Computed values

Q: What does ωB97M-V//r2SCAN+rVV10 give for the reaction Hf* + pyridine(g) → Hf(py)* (py = pyridine) at a top Hf atom (originally bonded to already come out onto the surface, 6.3 Å from its site, and has 6 F) on F-terminated m-HfO2(-111) (18.3 F nm⁻²) (rebuilt surface, 1.31 nm² simulation cell) (remark: not checked against measurements; the surface has many rebuilt forms, and lower ones may exist; the surface is metastable, as it has a lower form)?
A: The reaction energy ΔE for taking up the ligand is -1.80 eV.